K5Bi2As2 (C2/m) by r²SCAN+rVV10 → magnetic moment 0.0 μB/atom
LiSrWF8 (I-4) by r²SCAN+U (remark: the magnetic order is undecided) → magnetic moment 0.1 μB/atom
Li2CdGeO4 (Pmn21) by r²SCAN+rVV10 → magnetic moment 0.0 μB/atom
CdK4As2 (R-3m, #166) by HSE06+D3 → magnetic moment 0.0 μB/atom
Ru2Ir (Cmcm) by r2SCAN → magnetic moment 0.0 μB/atom
wurtzite AlN by r2SCAN → magnetic moment 0.0 μB/atom
CuZrMg2 (P4/nmm, #129) by r2SCAN → magnetic moment 0.0 μB/atom
Sc4BiTe3 (R-3m, #166) by r2SCAN → magnetic moment 0.0 μB/atom